Simulation summary

| Crystal | Case | Method | Spin density integrated over the atom's Voronoi cell [electrons] | s contribution to the site's PAW-sphere spin magnetisation [electrons] | Spin-up minus spin-down p occupation in the atom's PAW sphere [electrons] | d contribution to the site's PAW-sphere spin magnetisation [electrons] |
|---|---|---|---|---|---|---|
| gallium(III) arsenide | Ga_As-N_As complex, charge +1, spin 1/2, about C1 symmetry, nucleus: Ga with 3 Ga at 2.46 to 2.56 Å, part of the defect and with the most spin | HSE06 | 0.257 | -0.002 | 0.213 | 0.011 |